Simulation summary

| Formula | Space group | System | Method | Strain-induced change in total energy [meV per atom] | ⟨σ$_{∥}$⟩ (tension positive) [GPa] |
|---|---|---|---|---|---|
| Al1 H1 K1 Sb1 | R3m, #160 | biaxial ε$_{∥}$ = +1%, (0001) plane | WC | 1.361 | 0.827 |
| ordered CaS$_{0.5}$Se$_{0.5}$ | R-3m, #166 | biaxial ε$_{∥}$ = -1.5%, (0001) plane | PET-OMAD-S (machine-learned potential) | 3.428 | -1.568 |